| Formula | Space group | Case | Functional | Frequency ω at which the normalized cumulative κ_L reaches 50% [1/cm] | Frequency ω at which the normalized cumulative κ_L reaches 90% [1/cm] |
|---|---|---|---|---|---|
| AgCuAl2O4 | P-6m2 | at 600 K | DFT (r2SCAN) | 163 | 429 |
| double perovskite Sr₂HoRuO₆ | - | at 300 kelvin | DFT (r2SCAN) | 60 | 165 |
| SrCu₂GeS₄ | C2 | at 300 kelvin | DFT (r2SCAN) | 35 | 112 |
| K4Hf5O12 | P-3m1 | at 300 K | DFT (r2SCAN) | 61 | 223 |
| Nb₂S₉ | P-1 | at 600 kelvin | r2SCAN+rVV10 | 36 | 105 |
| Ga₂TeS₄ | I4/m | at 600 kelvin | r2SCAN+rVV10 | 48 | 121 |
| Hf₃Ge | P4₂/n | at 600 kelvin | DFT (r2SCAN) | 37 | 94 |
| Cr3Si-type Mo₃Pt | - | at 600 kelvin | DFT (r2SCAN) | 75 | 193 |